DFT results

r²SCAN+U run on PtCrO2 (R-3m) finished: volume per atom = 11.2 Å³/atom
r²SCAN+rVV10 run on SnMoN2 (No. 39) finished: formation energy per atom = -0.27 eV per atom
r²SCAN+U run on Fe3MoO6 (No. 2) finished: ρ_calc = 5.60 g/cm^3, E_hull (compound itself excluded from the hull) = 27 meV/atom
r²SCAN+rVV10 run on SrPb3Se4 (No. 221) finished: net magnetization = 0.00 μB per atom
r²SCAN+DMFT at 600 K with a fixed double counting run on Ti2ReIr (Fm-3m), double counting: fixed, bands: r2scan, kelvin: 600 finished: proportion of states on the magnetic ions at the poorer edge of the DMFT band gap, defined as 0 if the gap is absent or set by a broad band = 0.00 %
r²SCAN run on Sc2Ta2N (P4/nmm) (remark: the magnetic order is undecided) finished: maximum local magnetic moment = 0.48 Bohr magnetons, μ_0M_s = 0.03 T, modulus of the electron spin polarization P(E_F) = 3 %, energetic preference for ferromagnetism over the lowest-lying alternative ordering = 0.0 meV per magnetic atom
r²SCAN run on CaGdTiNbO6 (Cc) finished: net magnetization = 0.50 μB per atom
r²SCAN+rVV10 run on AgMo2AsS3 (Pm), (102) surface finished: surface energy = 0.87 J/m²
r²SCAN+rVV10 run on CaCdVO3Te (No. 4) (remark: the magnetic order is undecided) finished: net magnetization = 0.07 μB per atom
r²SCAN+U run on Co3Fe8O14(OH)2 (No. 8) finished: G-modulus = 58 GPa, E = 154 GPa
r²SCAN run on Bi6RhO12 (No. 148) finished: calculated bandgap energy = 0.23 eV
r²SCAN+rVV10 run on germanium monoxide (GeO) (No. 31), no spin finished: formation energy per atom = -1.22 eV per atom; vs expt.: GeO (phase not stated): formation enthalpy -262 kJ/mol (298 K)
r²SCAN+rVV10 run on MgCN2 (Pnma) finished: ρ_calc = 2.56 g/cm^3, E_hull (compound itself excluded from the hull) = 27 meV/atom, cohesion energy = 5.54 eV per atom
r²SCAN+rVV10 run on TlAlSe2 (C2/c) finished: net magnetization = 0.00 μB per atom
r²SCAN+rVV10 run on Cu2PSe4F (No. 20) finished: net magnetization = 0.00 μB per atom
r²SCAN run on Th3Ga2S2 (Immm) finished: formation energy per atom = -1.20 eV per atom